Calculated properties

At the DFT-r2SCAN level, 1T-titanium disulphide shows a length of lattice vector a of 3.431 Å and a unit-cell parameter c of 5.963 Å. In the lab, TiS2 (P-3m1) shows a = 3.407, c = 5.695 Å (CdI2 type, single crystal, X-ray diffraction).